| Crystal | Space group | System | Theory | Remark | Highest zone-center phonon frequency [cm-1] |
|---|---|---|---|---|---|
| tetragonal Mg7La | P4/mmm | +1% equibiaxial strain in (001) | SevenNet-l3i5 (machine-learned potential) | without LO-TO splitting | 205 |
| trigonal LiPdO6Cl | P312 | - | PET-OMAD-S (machine-learned potential) | without LO-TO splitting | 716 |